Simulation summary

Calculations on Ba2NbVO6 in I4/mmm with r²SCAN+U yield an average on-site harmonic force constant for barium of 119 N/m, an average on-site harmonic force constant for niobium of 433 N/m, an average on-site harmonic force constant for vanadium of 263 N/m and an average on-site harmonic force constant for oxygen of 170 N/m. Calculations on CaBiGaB2O7 in Cmm2 with r2SCAN yield an average on-site harmonic force constant for calcium of 132 N/m, an average on-site harmonic force constant for bismuth of 184 N/m, an average on-site harmonic force constant for gallium of 391 N/m, an average on-site harmonic force constant for boron of 437 N/m and an average on-site harmonic force constant for oxygen of 287 N/m. Calculations on Lu3Al5O12 in Ia-3d with r2SCAN yield an average on-site harmonic force constant for lutetium of 241 N/m, an average on-site harmonic force constant for aluminum of 400 N/m and an average on-site harmonic force constant for oxygen of 262 N/m. Calculations on TlHCO2 in Pnna with r2SCAN yield an average on-site harmonic force constant for thallium of 44 N/m, an average on-site harmonic force constant for hydrogen of 207 N/m, an average on-site harmonic force constant for carbon of 883 N/m and an average on-site harmonic force constant for oxygen of 387 N/m. Calculations on Nd(HCO2)3 in R3m with r2SCAN yield an average on-site harmonic force constant for neodymium of 209 N/m, an average on-site harmonic force constant for hydrogen of 224 N/m, an average on-site harmonic force constant for carbon of 933 N/m and an average on-site harmonic force constant for oxygen of 422 N/m. With r2SCAN, we obtain for EuZnSbF in P4/nmm an average on-site harmonic force constant for europium of 77 N/m, an average on-site harmonic force constant for zinc of 61 N/m, an average on-site harmonic force constant for antimony of 107 N/m and an average on-site harmonic force constant for fluorine of 58 N/m. With r2SCAN, we obtain for ordered Ba0.8Sr0.2O in I4/m an average on-site harmonic force constant for barium of 89 N/m, an average on-site harmonic force constant for strontium of 96 N/m and an average on-site harmonic force constant for oxygen of 59 N/m. Calculations on CrAsO4 in Imma with r²SCAN+U yield an average on-site harmonic force constant for chromium of 365 N/m, an average on-site harmonic force constant for arsenic of 757 N/m and an average on-site harmonic force constant for oxygen of 289 N/m. Calculations on AgTa2F12 in P-1 with r²SCAN+rVV10 yield an average on-site harmonic force constant for silver of 212 N/m, an average on-site harmonic force constant for tantalum of 731 N/m and an average on-site harmonic force constant for fluorine of 163 N/m. With r²SCAN+rVV10, we obtain for MgGeO3 in P21/m an average on-site harmonic force constant for magnesium of 195 N/m, an average on-site harmonic force constant for germanium of 592 N/m and an average on-site harmonic force constant for oxygen of 279 N/m. With r2SCAN, we obtain for SrMgIn3 in I-4m2 an average on-site harmonic force constant for strontium of 38 N/m, an average on-site harmonic force constant for magnesium of 54 N/m and an average on-site harmonic force constant for indium of 78 N/m. With r2SCAN, we obtain for orthorhombic Sr2ScGaO5 an average on-site harmonic force constant for strontium of 118 N/m, an average on-site harmonic force constant for scandium of 272 N/m, an average on-site harmonic force constant for gallium of 359 N/m and an average on-site harmonic force constant for oxygen of 177 N/m.